DFT results

Formula & System & Method & Remark & Result \\
\hline
BF3* on Ir(111) & - & RPBE//rev-vdW-DF2 & the same calculation in rev-vdW-DF2 missed its lab check & adsorption energy E_ads (negative = bound) 0.11 eV; ΔE_form with HF, BH3 and H2 gases as the energy reference -3.69 eV \\
Zr(OEt)4 adsorbed on hydroxylated α-Al2O3(0001), with 15.3 bridging OH per nm² & coverage 0.73 per nm², intact & HSE06-D3//r2SCAN+rVV10 & not checked against measurements; counts from the monomer, though the vapour can be largely dimers & adsorption energy (negative if bound) -2.06 eV \\
tBuNH2 adsorbed on Si(100)-(2×1), with one H on each dimer atom & coverage 0.85 per nm², intact & RPBE-D3//r2SCAN+rVV10 & not checked against measurements & adsorption energy (negative if bound) -0.29 eV \\
PH3(ads) on clean Ru(0001) & coverage 0.99 × 10¹⁴ cm⁻², molecular state & r2SCAN+rVV10 & this method missed its lab check; at best metastable, as a reacted form is lower in r2SCAN+rVV10 & adsorption energy (negative if bound) -1.85 eV \\
NH3 adsorbed on Rh(111) precovered with 1.9 acac per nm² & 1.57 nm² cell, acac: acetylacetonate & rev-vdW-DF2 & this method missed its lab check on clean surfaces & adsorption energy E_ads (negative = bound) -1.27 eV \\
N2 adsorbed on β-Si3N4(0001) with 6.0 OH and 6.0 NH per nm² & coverage 0.67 per nm², intact & r2SCAN+rVV10 & not checked against measurements; the surface is metastable, as it has a lower form & adsorption energy (negative if bound) -0.16 eV \\
surface-bound SiClF3 on silicon-terminated C54-TiSi2(111) & - & RPBE//rev-vdW-DF2 & the same calculation in rev-vdW-DF2 missed its lab check & adsorption energy E_ads (negative = bound) 0.13 eV; formation energy relative to HF(g), SiH4(g), HCl(g) and H2(g) -4.04 eV \\
atomic I adsorbed on Al-terminated RuAl(100) precovered with 20.5 O per nm² & 1.07 nm² cell & r2SCAN+rVV10//rev-vdW-DF2 & the same calculation in rev-vdW-DF2 missed its lab check on clean surfaces; the surface itself rearranges; the layer rearranges into a lower form than its reference; may include a further rebuilding of the surface & adsorption energy E_ads (negative = bound) -2.35 eV; ΔE_ads relative to the clean surface (positive = weaker adsorption) 0.75 eV \\